Crystal & Functional & Cohesive energy [eV per atom] \\
\hline
hexagonal perovskite Ba$_5$Ta$_4$O$_{15}$ & r2SCAN & 6.81 \\